First-principles data

PuU3Rb4Te8 [R-3m] by r²SCAN+rVV10 → saturation magnetization 0.26 T, electron spin polarisation at εF 100 %